First-principles data

At the r²SCAN level, B on Si's site next to Mg on Si's site in alpha-quartz SiO2 (P3221) (charge 0, C1 symmetry, local vibrational mode: the 3rd highest of 4, in a phonon gap) (remark: its lab check passed, but had no case like this; may lie within the host's longitudinal optical band) shows a change in harmonic wavenumber when the defect's boron-11 atom is replaced by boron-10 of 6.4 cm⁻¹.